First-principles data

With MN15, we obtain for Cs$_{6}$Au$_{2}$I$_{3}$Br (C2, #5) (remark: doubtful: it includes the strain energy of another functional's geometry) a ΔH$_{mix}$ relative to Cs$_{3}$AuI$_{2}$ (Immm) and Cs$_{3}$AuBr$_{2}$ (Immm) of 1.971 meV atom⁻¹.